First-principles data

| crystal | space group | system | method | result |
|---|---|---|---|---|
| As4BeMgSi2 | I-4 | - | BEEF-vdW | mean electron mass 0.24 electron masses |
| ordered MgSe0.5Te0.5 | I-42d | under an applied pressure of 3 GPa | PET-MAD-S 1.6 (machine-learned potential) | volume 28 Å³ per atom |